Crystal & Space group & Case & Theory & Remark & Result \\
\hline
TlErTe2 & R-3m & - & r2SCAN+rVV10 & 4f levels left out & computed band gap 0.78 eV \\
Zn(HCO2)2 & Imm2 & - & r2SCAN, of the electrons alone, at long wavelengths & - & index of refraction 1.626; double refraction 0.245 \\
RbLiWO4 & P63 & - & r2SCAN meta-GGA & - & computed band gap 5.30 eV \\
KSCl5 & C2 & - & time-dependent LDA & - & main peak position of the TDDFT energy-loss function 22.6 eV \\
ordered W0.5Mo0.5O3 & P4mm & - & HSE06 hybrid DFT & - & computed direct band gap 2.03 eV \\
MgCdSi2As4 & I-4 & - & HSE06 hybrid DFT & - & computed direct band gap 1.87 eV \\
Hg3I & Fdd2 & - & r2SCAN+rVV10 & - & solar absorptivity of a planar surface 57 %; plasmonic FOM (−Re ε/Im ε) at 633 nm 0.00; reflectance at 633 nm 39 %; visible light transmittance of a film 10 nm thick 45 %; reflectance contrast between polarisations at 633 nm 21 points; ωp,mid/ωp,max (principal values) 0.42 \\
Ba2Ir2I & R-3m & wavelength: 1550, thickness: 10 & PBE, from the optical spectrum & - & Drude plasma energy ħω_p 2.48 eV \\
Na2BaSnS4 & I-42m & - & r2SCAN, averaged at 300 K & - & mean hole effective mass mh* 1.35 m₀ \\
PbF3 & R-3 & - & r2SCAN meta-GGA & - & highest Γ-point phonon frequency without LO–TO splitting 504 cm^-1; strongest Raman mode frequency 504 cm^-1; Raman scattering efficiency of the strongest peak above 50 cm⁻¹ 1913.6 10⁻⁹ per cm and steradian; differential Raman cross-section per unit volume summed over all non-LO lines above 50 cm⁻¹ 2522.7 10⁻⁹ per cm and steradian; area fraction of the most intense Raman band among all bands above 50 cm⁻¹ (excluding longitudinal modes) 76 % \\
YAgHg & P-6m2 & - & r2SCAN+rVV10 & - & volumetric mass density 9.85 g/cm3; cohesive energy 3.18 eV/atom; density of states at the Fermi level 0.47 per eV per atom \\
Ca4AgSi4 & Immm & - & r2SCAN meta-GGA & - & cell volume per atom 22.9 Å³ per atom \\